DFT results

r2SCAN+rVV10 run on α-PbO2-type TiO2 with 2 W for Ti and 1 Ti vacancy in 8 formula units, lowest arrangement found, stress-free, space group P1 (remark: not checked against measurements; the α-PbO2-type cell's phonons weren't tested) finished: mean tungsten–ligand distance = 1.876 Å, effective co-ordination number of tungsten = 5.2, mean titanium–ligand distance = 1.931 Å, effective co-ordination number of titanium = 5.2
r2SCAN+rVV10 run on single Ta atom on freestanding pristine monolayer 1T-HfS2, adsorbed state, 48-atom supercell of the sheet finished: HOMO energy relative to the vacuum level on the atom's side = -5.28 eV, E_LUMO vs. vacuum level on the side with the atom = -4.96 eV